Formula; Case; Theory; Remark; Zinc-67 quadrupolar coupling C_Q [MHz]
InGaZnO4 (amorphous, quench rate = 3 K/ps); Zn atom (bonded to 5 O at 1.95 to 2.18 Å), quenched structure 8, no defects; HSE06 on r²SCAN geometries; "such values missed their lab check; a learned potential made the glass"; 19.2